Simulation summary

formula; space group; case; method; remark; result
CaN₆; Fddd; As on the N site (2-fold site), 1-in-36 replacement; GW (G0W0 from r2SCAN); -; "calculated widest gap in the density of states around EF 4.892 eV; calculated HOMO-LUMO gap 4.892 eV"
Ca2MgTe3; Immm; -; HSE06+BSE; -; "reflectance at 589 nm 25.22 %; refractive index n (λ = 589 nm) 3.017"
Ni₈AgCu₃Sn₄; P4/mmm; -; LDA; -; density of states within about 0.4 eV of the Fermi energy 0.576 states/eV per atom
AlIn3Br12; C2; -; HSE06+D3; -; atomic volume 32 Å^3/atom
Cu11Sb3; Pm; Pd substituting for Cu (site 6 of 6), 1 in 22; r2SCAN+rVV10; doubtful: it includes the strain energy of another functional's geometry; substitution energy -0.7 eV
rock-salt scandium monosulfide; Fm3̄m; Zn on the Sc site, doped with 12.5% zinc; WC; -; density of states within about 0.4 eV of the Fermi energy 0.599 states/eV per atom
ZrSn₂SSe₅; Cm; -; rVV10; -; enthalpy of formation -0.6 eV atom⁻¹
ScHfIrCu(110) surface; F4̄3m; 11.4 Å thick; vdW-DF3-opt2; -; workfunction 4.1 eV
VNiGa(112̄0) surface; P6₃/mmc; 8.2 Å thick; HSE06; -; calculated VBM–CBM gap 0.0 eV
MnCo₂Pt₅; Fmm2; -; MACE-MPA-0 (machine-learned potential); -; atomic volume 15 Å^3/atom
Mg₂PbS₃(112̄0) surface; P3̄m1; 5.7 Å thick; WC; doubtful: it includes the strain energy of another functional's geometry; specific surface energy 1.0 J/m^2
Nb₄O₅; P4₂/nmc; Bi on the Nb site, 1-in-16 replacement; SevenNet-0 (machine-learned potential); -; substitution energy 2.4 eV
Fe₃PdNi₆; P2₁/m; -; EAM (force field); -; atomic volume 12 Å^3/atom
Ba₆RuPtPd₈Au₈; P2; -; PET-OMat-S (machine-learned potential); -; atomic volume 22 Å^3/atom
Sc₂ZnN(001) surface; Cmcm; 8.8 Å thick; PBEsol; -; density of states within about 0.2 eV of the Fermi energy 0.694 states/eV per atom
SnP2; Pa-3; -; PBEsol; -; density of states within about 0.4 eV of the Fermi energy 0.236 states/eV per atom
ordered NaCl₀.₈Br₀.₂(010) surface; C2/m; 4.0 Å thick; r²SCAN; -; ionization potential 6.6 eV
Pd₃CuGa₂; Ibam; -; HSE06; doubtful: it includes the strain energy of another functional's geometry; enthalpy of formation -0.7 eV atom⁻¹
Hf₂V₂C₃; C2/m; -; SevenNet-l3i5 (machine-learned potential); -; lowest q = 0 optical phonon frequency ν_opt (minus sign if imaginary) 123.2 cm-1
Cd₂Sc₃Ag; P4/mmm; -; MACE-MPA-0 (machine-learned potential); -; atomic volume 22 Å^3/atom
Ta2NbW2Mo2; Amm2; -; HISS; -; density of states within about 0.4 eV of the Fermi energy 0.527 states/eV per atom
K2PtCl6-type rubidium hafnium chloride; -; -; r²SCAN; -; atomic volume 29 Å^3/atom
Pd3PtO2Cl4; C2/m; -; MACE-MPA-0 (machine-learned potential); -; enthalpy of formation -0.5 eV atom⁻¹
Ta₃WMo₂N₄; P4mm; neutral Mo vacancy (5-fold site), 40 atoms per supercell, pure elements as reference; PET-OMAD-S (machine-learned potential); -; formation energy E_f 0.8 eV